Calculated properties

- HfCu2S3 (100) surface (space group P21/m, No. 11), 6.0 Å slab: HSE06+BSE binding energy of the first direct exciton 0.679 eV
- PbO2 (space group C2/m), (100) surface, 7.8 Å film: HSE06+BSE binding energy of the first direct exciton 0.877 eV, optical gap (lowest bright exciton) 0.882 eV